{"formula": "bixbyite In₂O₃", "sg": "No. 206", "case": "Mo_In-Ga_In pair, charge +2, spin 1/2, on the In site with 6 O at a mean 2.19 Å and the In site with 6 O at a mean 2.19 Å, about C1 symmetry, nucleus: In with 6 O at 2.15 to 2.35 Å, 3.36 Å from the atom with the most spin", "xc": "r²SCAN on HSE06 geometries", "indium-115 quadrupole coupling constant eQV_zz/h [MHz]": 195, "local spin population from Voronoi analysis [electrons]": 0.003}